First-principles data

Q: What does HSE12 give for the (100) surface plane of Mn5ZnGa2 in I4/mmm, tetragonal (3.8 Å thin film) (remark: doubtful: the cells may be in different spin or electronic states, so their differences needn't come from the stated change)?
A: The DOS within ~0.2 eV of EF is 0.257 states/eV per atom, the spin polarization ratio near the Fermi energy is 19.47 % and the highest spin magnetic moment among all atomic sites is 4.189 Bohr magnetons.

Q: What does HSEsol give for the (010) surface plane of CaAuBiSe3 in P21/m, monoclinic (8.1 Å thin film)?
A: The E_vac − E_CBM is 3.73 eV.

Q: What does HSE06 give for the (110) surface of Fe3Co2Ni3 in P4mm (8.6 Å film) (remark: doubtful: it includes the strain energy of another functional's geometry)?
A: The surface formation energy is 1.60 J/m2.

Q: What does r2SCAN+D3(BJ)-ATM give for the (110) surface of In2SnS in I-42d (4.4 Å film)?
A: The ionization potential is 4.95 eV.

Task: estimate the r²SCAN result for the (111) surface of Y6Al2N in Fm-3m (5.5 Å film).
Answer: DOS within ~0.2 eV of EF 1.215 states/eV per atom

Task: estimate the Stillinger-Weber (force field) result for Cd8SeS3Te4 in Pm, monoclinic.
Answer: G_Hill 25.50 GPa, isotropic Young's modulus in the Voigt–Reuss–Hill (VRH) scheme 65.06 GPa, highest phonon frequency at q = 0 for the cell used in the calculation 347.2 1/cm, alloy formation enthalpy from the R3m parent compounds Cd2SeTe and Cd2STe 0.827 meV/atom, Hill-averaged Poisson ratio 0.276 and speed of sound (longitudinal, polycrystalline) 3.846 km s⁻¹

Q: What does r²SCAN give for a neutral Au-on-Ni antisite in Ca2NiAuN in P4/mmm (30-atom cell, from the pure elements)?
A: The E_form is 1.00 eV.

Task: estimate the MACE-MPA-0 (machine-learned potential) result for Na on the Sb site in enargite-type Cu3SbS4 (1/4 substitution).
Answer: energy of substitution -0.34 eV

Task: estimate the GAM result for the (10-10) surface plane of YbZnPb in P63mc, hexagonal (12.2 Å thin film) (remark: doubtful).
Answer: DOS within ~0.2 eV of EF 0.518 states/eV per atom

Task: estimate the SOGGA11 result for a neutral Al vacancy in TaCu2Al in P4/mmm (32-atom cell, from the pure elements) (remark: doubtful: it includes the strain energy of another functional's geometry).
Answer: E_form 1.02 eV

Task: estimate the BEEF-vdW result for Co on the Fe site in FeGa5 in I4/mcm, tetragonal (1/8 substitution) (remark: doubtful: it includes the strain energy of another functional's geometry).
Answer: energy of substitution -0.33 eV

Task: estimate the r2SCAN+D3(BJ) result for Hf3ZrS4Te4 in Pm, monoclinic.
Answer: average layer-to-layer distance 6.501 angstrom